revPBE run on B6N5Sb in #8 (remark: doubtful) finished: density of states N(E) averaged over approximately EF ± 0.4 eV = 0.140 states/eV per atom
MACE-MPA-0 (machine-learned potential) run on Sr2PdO3 in #71, -0.75% biaxial strain in the (100) plane finished: energy relative to the unstrained structure = 1.387 meV/atom, mean in-plane normal stress in the tension-positive convention = -1.913 GPa
DFT-PBE run on SnHf2N4 in #74, on the lattice of SnGe2N4 finished: mean distance to the closest neighbouring atom = 2.001 Å, average distance from the Hf site to the atoms in its nearest-neighbour shell = 2.044 Å
PBE+D3(BJ) run on NbWS2Te2 in #156, +1.5% uniaxial strain along [11-20] finished: density of states N(E) averaged over approximately EF ± 0.2 eV = 0.640 states/eV per atom, energy relative to the unstrained structure = 1.764 meV/atom, uniaxial stress (tension positive) = 1.984 GPa